DFT results

Compound	System	Theory	Remark	Result
freestanding Hf0.5Zr0.5O2 membrane with (111) faces and 5 cation layers, derived from the polar oIII polymorph (Pca2_1)	polar axis c, Hf and Zr in alternate planes, at +1.5% biaxial strain, with 1 × (OH⁻ added on the positive face and H⁺ added on the negative face) per 47 Å² cell	LDA on r²SCAN+rVV10 geometries	not checked against measurements; sensitive to the arrangement of H	vacuum level at the polarization's positive face minus that at its negative face 0.62 eV
freestanding ZrO2 membrane with (011) faces and 8 cation layers, derived from the polar oIII polymorph (Pca2_1)	polar axis along c, under +1.5% biaxial strain, 1 OH⁻ adsorbed on the positive surface and 1 H⁺ on the negative surface per 39 Å² cell	HSE06 on r²SCAN+rVV10 geometries	not checked against measurements; sensitive to the arrangement of H	vacuum level at the polarization's positive face minus that at its negative face 1.58 eV
freestanding HfO2 membrane with (101) faces and 8 cation layers, derived from the polar oIII polymorph (Pca2_1)	P ∥ c, 4 H2O(ads) per face and 1 H⁺ transferred (+ face → − face) per 36 Å² cell	r²SCAN+rVV10	not checked against measurements; some molecules are loosely bound and turn easily; sensitive to the arrangement of H	vacuum level at the polarization's positive face minus that at its negative face 1.59 eV; change in ionisation energy from the bare film (from the bulk band edge, mean of both faces) -1.06 eV